| Formula | System | Functional | Remark | Result |
|---|---|---|---|---|
| uncovered Ta(110) surface | reaction Ti(NMe2)4 → Ti(NMe2)3* + NMe2* (dissociative adsorption), 1.23 nm² surface cell | RPBE//r2SCAN+rVV10 | r2SCAN+rVV10 missed its lab check on barriers; its electronic state is in doubt | barrier height referenced to the adsorbed state 0.46 eV; ΔE‡ measured from the infinitely separated reactants 0.50 eV; ΔE‡_rev 0.11 eV; max(E_j − E_i) over all states i and later states j of the reaction path 0.50 eV |
| otherwise uncovered (10-10) surface of AlN | reaction SiH4(g) + NH2* → NH(SiH3)* + H2(g) (exchange with a surface group; the two bonds swap partners) at a surface Al atom, N-H at a neighbouring site, 1.23 nm² periodic surface cell | ωB97M-V//r2SCAN+rVV10 | not checked against measurements; other bonds change too | barrier height referenced to the adsorbed state 1.72 eV; ΔE‡ measured from the infinitely separated reactants 1.11 eV; reverse activation energy from the adsorbed products 2.22 eV |
| amorphous SiO2 with 4.1 OH/nm² | reaction O-H* + (O)2InMe* → (O)3In* + CH4 (later ligand exchange; following O-H* + InMe3 → O-InMe2* + CH4 and then O-H* + O-InMe2* → (O)2InMe* + CH4; the grafted In is bonded to two O of the surface), 1.45 nm² surface cell | rev-vdW-DF2//r2SCAN+rVV10 | r2SCAN+rVV10 missed its lab check on barriers; may be largely strain; one patch of a glass that a learned potential made | activation barrier, largest rise from a minimum to a saddle 1.43 eV |
| H-precovered InN(0001), reaction site excepted | reaction SiH2Cl2(g) + NH2* → NH(SiH2Cl)* + HCl(g) (exchange with a surface group; the two bonds swap partners) at a surface In atom, H adatoms at 0.75 per surface atom, one of them on an adjacent In, 1.30 nm² cell | RPBE//r2SCAN+rVV10 | not checked against measurements; a higher saddle may lie on the way; the saddle may be that of another motion; the surface rearranged as it relaxed | activation barrier relative to an intermediate 1.62 eV; ΔE‡ measured from the infinitely separated reactants 0.65 eV; E_a,rev (from an intermediate) 1.48 eV; max(E_j − E_i) over all states i and later states j of the reaction path, including the desorbed state 1.62 eV |